DFT results

Task: estimate the LAK on r²SCAN geometries result for a Ga atom (bonded to 4 O; 3.24 Å from the defect) at interstitial H (charge +1; as a hydroxyl; nearest metals Ga at 2.4 Å, Zn at 2.6 Å, Zn at 2.7 Å, In at 2.7 Å and Ga at 3.0 Å) in amorphous In-Ga-Zn oxide (In:Ga:Zn = 2:1:3) (remark: such values missed their lab check; a learned potential made the glass).
Answer: gallium-71 quadrupolar coupling C_Q -13.5 MHz

Task: estimate the HSE06 on r²SCAN geometries result for a Ga atom (bonded to 4 O; 3.90 Å from the defect) at an O vacancy holding two H (charge +2; as one H on metal and a hydroxyl; the missing O was bonded to 3 Ga; nearest metals Ga at 1.8 Å, Ga at 1.9 Å, Ga at 2.3 Å, Ga at 3.0 Å and Ga at 3.7 Å) in amorphous Ga$_2$O$_3$ (a-Ga$_2$O$_3$) (remark: such values missed their lab check; a learned potential made the glass).
Answer: gallium-71 quadrupolar coupling C_Q 19.9 MHz

Task: estimate the r2SCAN meta-GGA result for a Ga atom (bonded to 4 O; to 5 O without the defect; 3.94 Å from the defect) at an O vacancy holding one H (charge +1; as H on metal; the missing O was bonded to 1 Ga and 3 Zn; nearest metals Zn at 2.0 Å, Zn at 2.0 Å, Ga at 2.1 Å, Zn at 2.1 Å and Ga at 3.2 Å) in amorphous Ga-Zn oxide (Ga:Zn = 1:1) (remark: such values missed their lab check; a learned potential made the glass).
Answer: gallium-71 quadrupolar coupling C_Q 32.4 MHz and quadrupolar asymmetry 0.20

Task: estimate the LAK on r²SCAN geometries result for a Ga atom (bonded to 4 O; 3.04 Å from the defect) at interstitial H (charge +1; as a hydroxyl; nearest metals Zn at 2.3 Å, Zn at 2.5 Å, Ga at 2.6 Å, Zn at 2.8 Å and Zn at 2.9 Å) in non-crystalline Ga-Zn oxide of metal composition Ga:Zn = 1:2 (remark: such values missed their lab check; a learned potential made the glass).
Answer: gallium-71 quadrupolar coupling C_Q -11.8 MHz

Task: estimate the HSE06 on r²SCAN geometries result for a Ga atom (bonded to 4 O; to 5 O without the defect; 2.07 Å from the defect) at an O vacancy (charge +2; the missing O was bonded to 1 In, 1 Ga and 2 Zn; nearest metals Ga at 2.1 Å, Zn at 2.4 Å, In at 2.6 Å, Zn at 2.8 Å and In at 3.1 Å) in amorphous phase of In-Ga-Zn-O with 2:1:2 cation stoichiometry (remark: such values missed their lab check; a learned potential made the glass; includes a lasting rearrangement of the glass).
Answer: gallium-71 quadrupolar coupling C_Q 26.6 MHz

Q: What does r²SCAN with semicore states give for a Ga atom (bonded to 5 O at 1.88 to 2.02 Å) in amorphous phase of In-Ga-Zn-O with 1:1:2 cation stoichiometry (non-defective cell, melt-quench realization 7) (remark: such values missed their lab check; a learned potential made the glass)?
A: The gallium-71 quadrupolar coupling C_Q is 21.7 MHz.

Task: estimate the r2SCAN meta-GGA result for a Ga atom (bonded to 4 O; 3.95 Å from the defect) at an O vacancy holding two H (charge 0; as two H on metals; the missing O was bonded to 3 Ga; nearest metals Ga at 2.0 Å, Ga at 2.1 Å, Ga at 2.5 Å, Ga at 3.4 Å and In at 3.5 Å) in amorphous In-Ga oxide (In:Ga = 1:5) (remark: such values missed their lab check; a learned potential made the glass).
Answer: gallium-71 quadrupolar coupling C_Q -15.6 MHz and quadrupolar asymmetry 0.64

Q: What does HSE06 on r²SCAN geometries give for a Ga atom (bonded to 4 O; 3.77 Å from the defect) at an O vacancy holding two H (charge 0; as two H on metals; the missing O was bonded to 1 In, 2 Ga and 1 Zn; nearest metals Ga at 1.7 Å, Zn at 1.8 Å, In at 2.2 Å, Ga at 3.1 Å and In at 3.7 Å) in amorphous phase of In-Ga-Zn-O with 2:1:1 cation stoichiometry (remark: such values missed their lab check; a learned potential made the glass)?
A: The gallium-71 quadrupolar coupling C_Q is 16.6 MHz.

Task: estimate the r²SCAN with semicore states result for a Ga atom (bonded to 5 O at 1.87 to 2.03 Å) in non-crystalline Ga-Zn oxide of metal composition Ga:Zn = 2:1 (non-defective cell, melt-quench realization 7) (remark: such values missed their lab check; a learned potential made the glass).
Answer: gallium-71 quadrupolar coupling C_Q 30.5 MHz

Q: What does r2SCAN meta-GGA give for a Ga atom (bonded to 5 O; 3.86 Å from the defect) at an O vacancy holding one H (charge +1; as H on metal; the missing O was bonded to 3 Ga and 1 Zn; nearest metals Ga at 1.8 Å, Ga at 2.0 Å, Ga at 2.4 Å, Zn at 2.6 Å and Ga at 3.6 Å) in amorphous phase of In-Ga-Zn-O with 1:4:1 cation stoichiometry (remark: such values missed their lab check; a learned potential made the glass; the sign means little, as η is near 1)?
A: The gallium-71 quadrupolar coupling C_Q is 12.0 MHz and the quadrupolar asymmetry is 0.94.

Task: estimate the r²SCAN with semicore states result for a Ga atom (bonded to 5 O at 1.87 to 2.08 Å) in amorphous In-Ga-Zn oxide (In:Ga:Zn = 3:1:1) (defect-free, quenched sample 8) (remark: such values missed their lab check; a learned potential made the glass).
Answer: gallium-71 quadrupolar coupling C_Q 12.5 MHz

Task: estimate the r²SCAN with semicore states result for a Ga atom (bonded to 5 O at 1.84 to 2.08 Å) in non-crystalline In-Ga oxide of metal composition In:Ga = 2:1 (non-defective cell, melt-quench realization 6) (remark: such values missed their lab check; a learned potential made the glass).
Answer: gallium-71 quadrupolar coupling C_Q 10.7 MHz

Task: estimate the r2SCAN meta-GGA result for a Ga atom (bonded to 4 O; 2.92 Å from the defect) at interstitial H (charge -1; as H on metal; nearest metals Ga at 1.6 Å, Ga at 2.9 Å, In at 3.0 Å, Zn at 3.5 Å and Ga at 3.5 Å) in amorphous phase of In-Ga-Zn-O with 3:2:1 cation stoichiometry (remark: such values missed their lab check; a learned potential made the glass; usually not the lowest form at this charge; the sign means little, as η is near 1).
Answer: gallium-71 quadrupolar coupling C_Q 15.8 MHz and quadrupolar asymmetry 0.93

Task: estimate the LAK on r²SCAN geometries result for a Ga atom (with a share of the trapped electrons; neighbours O at 1.92, 1.92 and 1.99 Å; nearest metal In at 2.72 Å; 2.61 Å from the defect) at interstitial H (charge -1; as a hydroxyl; nearest metals Ga at 2.3 Å, Ga at 2.4 Å, In at 2.5 Å, Ga at 2.6 Å and In at 2.9 Å) in amorphous In-Ga-Zn oxide (In:Ga:Zn = 1:2:1) (remark: such values missed their lab check; a learned potential made the glass; metals trap two of the electrons, and in HSE06 such forms are almost never as stable as charge +1; includes a lasting rearrangement of the glass).
Answer: gallium-71 quadrupolar coupling C_Q 24.6 MHz and quadrupolar asymmetry 0.69

Task: estimate the LAK on r²SCAN geometries result for a Ga atom (bonded to 5 O at 1.84 to 2.18 Å) in non-crystalline In-Ga oxide of metal composition In:Ga = 1:1 (non-defective cell, melt-quench realization 8) (remark: such values missed their lab check; a learned potential made the glass).
Answer: gallium-71 quadrupolar coupling C_Q 15.7 MHz

Q: What does r2SCAN meta-GGA give for a Ga atom (bonded to 4 O; to 5 O without the defect; 3.89 Å from the defect) at an O vacancy holding two H (charge 0; as two H on metals; the missing O was bonded to 2 In and 2 Ga; nearest metals Ga at 2.2 Å, In at 2.3 Å, In at 2.4 Å, Ga at 2.5 Å and In at 3.4 Å) in amorphous phase of In-Ga-Zn-O with 2:3:1 cation stoichiometry (remark: such values missed their lab check; a learned potential made the glass)?
A: The gallium-71 quadrupolar coupling C_Q is 27.5 MHz and the quadrupolar asymmetry is 0.33.

Task: estimate the r2SCAN meta-GGA result for a Ga atom (bonded to 4 O; 2.94 Å from the defect) at an O vacancy (charge +2; the missing O was bonded to 3 Ga; nearest metals Ga at 2.2 Å, Ga at 2.3 Å, Ga at 2.4 Å, Ga at 2.9 Å and Ga at 3.3 Å) in non-crystalline Ga-Zn oxide of metal composition Ga:Zn = 5:1 (remark: such values missed their lab check; a learned potential made the glass).
Answer: gallium-71 quadrupolar coupling C_Q 14.5 MHz and quadrupolar asymmetry 0.60

Task: estimate the HSE06 on r²SCAN geometries result for a Ga atom (bonded to 4 O; 3.68 Å from the defect) at an O vacancy (charge +2; the missing O was bonded to 1 In and 2 Ga; nearest metals Ga at 1.7 Å, Ga at 2.0 Å, In at 2.5 Å, Ga at 3.0 Å and Ga at 3.0 Å) in non-crystalline In-Ga oxide of metal composition In:Ga = 1:2 (remark: such values missed their lab check; a learned potential made the glass).
Answer: gallium-71 quadrupolar coupling C_Q 17.0 MHz

Q: What does LAK on r²SCAN geometries give for a Ga atom (bonded to 4 O at 1.85 to 1.87 Å) in amorphous phase of In-Ga-Zn-O with 1:3:6 cation stoichiometry (non-defective cell, melt-quench realization 8) (remark: such values missed their lab check; a learned potential made the glass; the sign means little, as η is near 1)?
A: The gallium-71 quadrupolar coupling C_Q is 9.2 MHz.

Task: estimate the LAK on r²SCAN geometries result for a Ga atom (bonded to 4 O; 3.06 Å from the defect) at interstitial H (charge -1; as a hydroxyl; nearest metals In at 2.6 Å, In at 2.6 Å, In at 2.7 Å, Ga at 3.1 Å and In at 3.1 Å) in amorphous phase of In-Ga-Zn-O with 4:1:1 cation stoichiometry (remark: such values missed their lab check; a learned potential made the glass; metals trap two of the electrons, and in HSE06 such forms are almost never as stable as charge +1; includes a lasting rearrangement of the glass).
Answer: gallium-71 quadrupolar coupling C_Q 11.6 MHz

Task: estimate the r2SCAN meta-GGA result for a Ga atom (bonded to 4 O; 2.49 Å from the defect) at an O vacancy holding two H (charge +2; as one H on metal and a hydroxyl; the missing O was bonded to 4 Zn; nearest metals Zn at 1.9 Å, Zn at 2.0 Å, Zn at 2.4 Å, Zn at 2.7 Å and Zn at 3.5 Å) in non-crystalline Ga-Zn oxide of metal composition Ga:Zn = 1:5 (remark: such values missed their lab check; a learned potential made the glass; the sign means little, as η is near 1).
Answer: gallium-71 quadrupolar coupling C_Q 14.4 MHz and quadrupolar asymmetry 0.92

Q: What does r2SCAN meta-GGA give for a Ga atom (bonded to 4 O; 3.69 Å from the defect) at an O vacancy (charge 0; the missing O was bonded to 2 In and 2 Ga; nearest metals Ga at 1.8 Å, In at 1.9 Å, Ga at 2.4 Å, In at 2.6 Å and Ga at 3.4 Å) in amorphous InGaZnO4 of low density (5.53 g/cm³) (remark: such values missed their lab check; a learned potential made the glass)?
A: The gallium-71 quadrupolar coupling C_Q is 20.3 MHz and the quadrupolar asymmetry is 0.87.

Q: What does HSE06 on r²SCAN geometries give for a Ga atom (bonded to 4 O; 3.66 Å from the defect) at an O vacancy (charge 0; the missing O was bonded to 2 In and 2 Zn; nearest metals In at 1.8 Å, In at 1.9 Å, Zn at 2.0 Å, Zn at 2.6 Å and Ga at 3.7 Å) in amorphous phase of In-Ga-Zn-O with 5:1:6 cation stoichiometry (remark: such values missed their lab check; a learned potential made the glass)?
A: The gallium-71 quadrupolar coupling C_Q is -11.4 MHz.